PET-OMat-S+D3(BJ) (machine-learned potential) run on tetragonal Ba2ZrSnO6 [P4/mmm] finished: lowest optical phonon at the zone centre (negative if imaginary) = 87.93 cm⁻¹
DFT (r2SCAN) run on LiRh2As [Fm-3m], at 3 GPa finished: lowest optical phonon at the zone centre (negative if imaginary) = 170.4 cm⁻¹
DFT (PBE) run on HfTaSe4, sheet, +3% biaxial strain in its plane finished: lowest optical phonon at the zone centre (negative if imaginary) = 56.20 cm⁻¹
DFT (PBEsol) run on HgCd3S4 [Pm], at 4.5 GPa finished: lowest optical phonon at the zone centre (negative if imaginary) = 16.95 cm⁻¹
MEAM (force field) run on L10 FePt [P4/mmm], -1% biaxial strain in the (001) plane finished: lowest optical phonon at the zone centre (negative if imaginary) = 169.0 cm⁻¹
PBE+D3(BJ) run on tetragonal Ga2PSb [P-4m2], (001) biaxial strain, ε = +3% finished: lowest optical phonon at the zone centre (negative if imaginary) = 68.88 cm⁻¹
PBE+D3(BJ) run on ZrCl4 [C2/c] finished: lowest optical phonon at the zone centre (negative if imaginary) = 50.54 cm⁻¹, mean electronic relative permittivity = 3.377, long-wavelength refractive index (mean over directions) = 1.838
PET-OMat-S (machine-learned potential) run on Ti2AgIn [P4mm] finished: lowest optical phonon at the zone centre (negative if imaginary) = 110.3 cm⁻¹